Calculated properties

Calculations on the gas-phase reaction Ru(cyclo[CHCHCHCHN])(EtCp) + Si(OH)4 → Ru(cyclo[CHCHCHCHN])(OSi(OH)3) + EtCpH (second reactant: a molecular model of a silanol, in a model with no Si-H; surface modeled: silica; EtCpH: 1-ethylcyclopentadiene) with ωB97M-V//ωB97X-D3(BJ) (remark: not checked against measurements; the new group bends back onto the metal, which a surface may not allow) yield a ΔH_rxn at 298 K of 232.0 kJ mol⁻¹, a free enthalpy of reaction ΔrG at 100 °C and 1 bar of 225.0 kJ mol⁻¹, a free enthalpy of reaction ΔrG at 200 °C and 1 bar of 223.7 kJ mol⁻¹, a free enthalpy of reaction ΔrG at 300 °C and 1 bar of 222.5 kJ mol⁻¹ and a free enthalpy of reaction ΔrG at 400 °C and 1 bar of 221.5 kJ mol⁻¹.

Calculations on the gas-phase reaction vtms → Si(CH3)3 + CH2CH (vtms: vinyltrimethylsilane, SiC5H12) with ωB97M(2)//PBE0-D3(BJ) (remark: not checked against measurements) yield an enthalpy of reaction at 298 K of 426.2 kJ mol⁻¹.

Calculations on the gas-phase reaction Mo(MeCp)(CO)(NO) + Si(OH)(NH2)3 → MoH(OSi(NH2)3)(MeCp)(CO)(NO) (second reactant: a molecular model of a silanol on nitride; surface modeled: silicon nitride) with r2SCAN-D4//ωB97X-D3(BJ) (remark: not checked against measurements) yield a ΔH_rxn at 298 K of -120.2 kJ mol⁻¹.

Calculations on the gas-phase reaction W(OEt)6 + H2O → W(OH)(OEt)5 + EtOH with r2SCAN-D4//PBE0-D3(BJ) (remark: not checked against measurements) yield an enthalpy of reaction at 298 K of 15.0 kJ mol⁻¹.

With rev-vdW-DF2//PBE0-D3(BJ), we obtain for the gas-phase reaction Nb((CH3)3CN)(N(CH3)2)3 → Nb((CH3)3CN)(CH3NCH2)(N(CH3)2) + HN(CH3)2 (remark: not checked against measurements) an enthalpy of reaction at 298 K of 220.4 kJ mol⁻¹.

With r2SCAN-D4//PBE0-D3(BJ), we obtain for the gas-phase reaction SiH3OCH(CH2N(CH3)2)(CH3) → SiHOCH(CH2N(CH3)2)(CH3) + H2 (remark: not checked against measurements) an enthalpy of reaction at 298 K of 126.1 kJ mol⁻¹.

Calculations on the gas-phase reaction Hf(OMe)3(OiPr) → HfH(OMe)3 + Me2CO with ωB97M-V//PBE0-D3(BJ) (remark: not checked against measurements) yield an enthalpy of reaction at 298 K of 206.4 kJ mol⁻¹, a Gibbs free energy of reaction at 298 K and 1 bar of 157 kJ mol⁻¹, a Gibbs free energy of reaction at 500 K and 1 bar of 120 kJ mol⁻¹ and a Gibbs free energy of reaction at 700 K and 1 bar of 82 kJ mol⁻¹.

Calculations on the gas-phase protolysis ZnCl2 + H2O2 → Zn(OOH)Cl + HCl with ωB97M-V//ωB97X-D3(BJ) yield a ΔH_rxn at 298 K of 89.8 kJ mol⁻¹, a free enthalpy of reaction ΔrG at 100 °C and 1 bar of 85.3 kJ mol⁻¹, a free enthalpy of reaction ΔrG at 200 °C and 1 bar of 84.0 kJ mol⁻¹, a free enthalpy of reaction ΔrG at 300 °C and 1 bar of 82.6 kJ mol⁻¹ and a free enthalpy of reaction ΔrG at 400 °C and 1 bar of 81.1 kJ mol⁻¹.

Calculations on the gas-phase reaction Al(CH3CH(CH3)O)(CH3)2 + Si(O)(OSiH3)3 → Al(CH3C(CH3)O)(CH3)2 + Si(OH)(OSiH3)3 (second reactant: a molecular model of a non-bridging oxygen, which is an Si-O radical; surface modeled: silica) with ωB97M-V//ωB97X-D3(BJ) (remark: not checked against measurements; the pair has a much lower bound form, so the molecule may stay on the site instead) yield a ΔH_rxn at 298 K of -121.9 kJ mol⁻¹, a free enthalpy of reaction ΔrG at 100 °C and 1 bar of -121.1 kJ mol⁻¹, a free enthalpy of reaction ΔrG at 200 °C and 1 bar of -121.5 kJ mol⁻¹, a free enthalpy of reaction ΔrG at 300 °C and 1 bar of -122.2 kJ mol⁻¹ and a free enthalpy of reaction ΔrG at 400 °C and 1 bar of -123.1 kJ mol⁻¹.

With PBE0-D3(BJ), we obtain for the gas-phase reaction CH2C(NH2)NH2 → CH2CNH2 + NH2 (remark: not checked against measurements) an enthalpy of reaction at 298 K of 419.6 kJ mol⁻¹ and an entropy of reaction at 298 K and 1 bar of 184 J/(mol K).

With r2SCAN+rVV10//PBE0-D3(BJ), we obtain for the gas-phase reaction Rh(hfac)(CO)2 → Rh(CO)2 + hfac (hfac: hexafluoroacetylacetonate) (remark: not checked against measurements) an enthalpy of reaction at 298 K of 440.6 kJ mol⁻¹.

Calculations on the gas-phase abstraction pathway from Zn(C₂H₅)₂ + H to Zn(C₂H₄)(C₂H₅) + H₂ with PW6B95-D3(BJ)//ωB97X-D3(BJ) yield a ΔH_rxn at 298 K of -49.3 kJ mol⁻¹.

With ωB97M(2)//PBE0-D3(BJ), we obtain for the gas-phase reaction SiH3(NHEt) → SiH4 + HN=CHMe (remark: not checked against measurements) an enthalpy of reaction at 298 K of 130.1 kJ mol⁻¹.

Calculations on the gas-phase reaction Ge(OiPr)4 → Ge(OH)(OiPr)3 + propene with PBE0-D3(BJ) (remark: not checked against measurements) yield an enthalpy of reaction at 298 K of 71.2 kJ mol⁻¹ and an entropy of reaction at 298 K and 1 bar of 200 J/(mol K).

Calculations on the gas-phase reaction SiBr3N(CH3)2 → CH3NCH2 + SiHBr3 with ωB97M(2)//PBE0-D3(BJ) (remark: not checked against measurements) yield an enthalpy of reaction at 298 K of 167.9 kJ mol⁻¹.

With ωB97M-V//PBE0-D3(BJ), we obtain for the gas-phase reaction In(NMe2)3 + H2O → In(NMe2)2(OH) + HNMe2 (remark: not checked against measurements) an enthalpy of reaction at 298 K of -27.4 kJ mol⁻¹, a Gibbs free energy of reaction at 298 K and 1 bar of -39 kJ mol⁻¹, a Gibbs free energy of reaction at 500 K and 1 bar of -48 kJ mol⁻¹ and a Gibbs free energy of reaction at 700 K and 1 bar of -57 kJ mol⁻¹.

Calculations on the gas-phase reaction SiCl3CH3 → SiCl2CH2 + HCl with CCSD(T)//PBE0-D3(BJ) yield an enthalpy of reaction at 298 K of 338.2 kJ mol⁻¹.

With rev-vdW-DF2//PBE0-D3(BJ), we obtain for the gas-phase reaction cyclo[C(CH3)(SiCl3)CHCHCHCH] → cyclo[C(CH2)CHCHCHCH] + SiHCl3 (remark: not checked against measurements) an enthalpy of reaction at 298 K of 120.2 kJ mol⁻¹.

With r2SCAN-D4//ωB97X-D3(BJ), we obtain for the gas-phase oxidative addition RhCl3 + HCl → RhHCl4 (remark: the same calculation in ωB97M-V missed its lab check on transition metals' reaction enthalpies; a ground state's spin is unsure; a species has a lower, rearranged form) a ΔH_rxn at 298 K of 20.0 kJ mol⁻¹.

Calculations on the gas-phase reaction MoOF4 + Si(OH)(CH3)(OSiH3)2 → MoO(OSi(CH3)(OSiH3)2)F3 + HF (second reactant: a molecular model of a silanol beside a methyl; surface modeled: a low-k organosilicate) with PW6B95-D3(BJ)//ωB97X-D3(BJ) (remark: not checked against measurements; the new group bends back onto the metal, which a surface may not allow) yield a ΔH_rxn at 298 K of -28.8 kJ mol⁻¹.

Calculations on the gas-phase reaction SiCl3CH2CHCH2 → CH2CHCH2 + SiCl3 with rev-vdW-DF2//PBE0-D3(BJ) (remark: not checked against measurements) yield an enthalpy of reaction at 298 K of 289.6 kJ mol⁻¹.

With r2SCAN-D4//PBE0-D3(BJ), we obtain for the gas-phase reaction Mo(NtBu)2(NMe2)2 + H2 → Mo(NtBu)2H(NMe2) + HNMe2 (remark: not checked against measurements) an enthalpy of reaction at 298 K of 56.4 kJ mol⁻¹.

Calculations on the gas-phase reaction CH3N(CH3)CH2CHNCH3 → CH3N(CH3)CH2CHN + CH3 with r2SCAN-D4//PBE0-D3(BJ) (remark: not checked against measurements) yield an enthalpy of reaction at 298 K of 274.4 kJ mol⁻¹.

With CCSD(T)//ωB97X-D3(BJ), we obtain for the vapor-phase conversion of MoO₂Cl₂ and AlH₃ into MoH(O)₂Cl and AlH₂Cl by exchange of ligands (remark: not checked against measurements) a ΔH_rxn at 298 K of -35.6 kJ mol⁻¹.